First-principles data

Crystal & Symmetry & Method & Near-Fermi-level density of states (DOS, window half-width ≈ 0.2 eV) [states/eV per atom] & Average Fermi velocity [10⁵ m/s] \\
\hline
Ta2CSi & #166 & LAK & 0.638 & 5.374 \\